Q: What does HSE06 give for a (100)-oriented Li<sub>2</sub>RbF<sub>3</sub> surface (space group I4/mmm) (film thickness 5.8 Å)?
A: The calculated E<sub>gap</sub> is 7.35 eV.

Q: What does HSE06 give for a (100)-oriented KHBr<sub>2</sub> surface (space group I4/mcm) (film thickness 7.3 Å)?
A: The E<sub>surf</sub> is 0.04 J/m2.

Task: estimate the r2SCAN result for a (110)-oriented MoV<sub>2</sub>Nb surface (space group P4/mmm) (film thickness 8.7 Å).
Answer: density of electronic states g(E) within roughly 0.2 eV on either side of the Fermi level 1.124 states/eV per atom

Task: estimate the r2SCAN result for a neutral Co vacancy in FeCoNi2 (space group P4/mmm) (32-atom cell, from the pure elements) (remark: doubtful: it includes the strain energy of another functional's geometry).
Answer: formation energy E<sub>f</sub> 1.75 eV

Task: estimate the PET-OMat-S+D3(BJ) (machine-learned potential) result for a sheet of Ga2TeS (space group P63mc) (1 layer).
Answer: cleavage energy E<sub>cl</sub> 0.31 J/m2

Task: estimate the LDA result for Ga substituting for Ge (site 1 of 2) in La8Ge5Bi (space group I-4) (1 in 10).
Answer: density of electronic states g(E) within roughly 0.4 eV on either side of the Fermi level 0.668 states/eV per atom

Q: What does LDA+U give for a neutral native In interstitial (In<sub>i</sub>) in GaCrInF<sub>6</sub> (space group C2) (supercell size: 27 atoms)?
A: The net spin magnetisation per cell is 11 μB and the highest spin magnetic moment among all atomic sites is 3.755 μB.

Task: estimate the mTASK result for Zn<sub>2</sub>SnGeW<sub>2</sub>O<sub>12</sub> (space group P-3).
Answer: directionally averaged hole effective mass (harmonic mean) 1.707 m₀

Task: estimate the HSE06 result for Pb substituting for In (next to 2 As and 2 Sb) in In3Al3As4Sb2 (space group Cm) (1 in 9).
Answer: calculated largest gap near E<sub>F</sub> 0.488 eV and calculated HOMO-LUMO energy gap ΔE<sub>HL</sub> 0.000 eV

Q: What does r2SCAN+D4 give for Na<sub>6</sub>OTe<sub>2</sub> (space group P-3m1)?
A: The electron band mass is 0.24 m₀.

Task: estimate the r2SCAN+D4 result for Zn<sub>3</sub>Cd<sub>2</sub>S<sub>2</sub>Se<sub>3</sub> (space group R3m).
Answer: formation energy -0.83 eV/atom

Q: What does r2SCAN+D3(BJ)-ATM+SOC give for Ti at the Nb position (TiNb) in NbTaHf (space group P3m1) (1 out of 9) (remark: doubtful: it includes the strain energy of another functional's geometry)?
A: The energy of substitution is 0.07 eV.